r2SCAN+D3(BJ) predicts that K2BrCl [P4/mmm] (remark: doubtful: it includes the strain energy of another functional's geometry) has a ΔH_mix relative to KCl (Fm-3m) and KBr (Fm-3m) of 10.34 meV atom⁻¹.